DFT results

Within vdW-DF2, NbZrW (Imma) is found to have a volume of 20.7 Å³/atom.
Within DFT-PBEsol, AuGaSiSe4 (I-4) is found to have a volume of 24.2 Å³/atom.